When Ti₂GeC MAX phase is calculated with PBE0, the second-order elastic constant C33 is 328 GPa, the second-order elastic constant C44 is 136 GPa and the second-order elastic constant C66 is 114 GPa.